ordered Hg0.5Zn0.5Se0.5Te0.5 [No. 156] by HSE06 (remark: doubtful: the gap is so narrow that the bands may be inverted) -> hole mass (harmonic mean over directions) 0.109 m_e